Calculated properties

Task: estimate the PBEsol + dilute-defect thermodynamics result for a vacant Si site in molybdenum disilicide in I4/mmm (remark: the same calculation in r2SCAN missed its lab check on diffusion in compounds; may not be converged with the cell's size).
Answer: apparent activation energy of defect formation at 300 °C in the perfectly stoichiometric compound 2.37 eV, effective defect formation energy E_f,eff from the local Arrhenius slope of concentration at 300 °C, off-stoichiometric with 0.2 at.% excess Mo 0.70 eV and effective defect formation energy E_f,eff from the local Arrhenius slope of concentration at 300 °C, off-stoichiometric with 0.2 at.% excess Si 3.56 eV